Calculated properties

At the PBE level, CoB (Pnma, orthorhombic) shows a density of states at the Fermi energy of 0.103 states/eV per atom.
According to PBEsol, VB (Fm-3m) (-2.25% uniaxial strain along [110]) has a density of states at the Fermi energy of 0.265 states/eV per atom and a mean carrier speed at the Fermi energy of 4.380 10⁵ m/s.
According to LDA (VWN), Au2Cu2InAl (P-6m2, hexagonal) has a density of states at the Fermi energy of 0.203 states/eV per atom.
At the WC level, TaSiC2 (P63mc, hexagonal) shows a density of states at the Fermi energy of 0.369 states/eV per atom.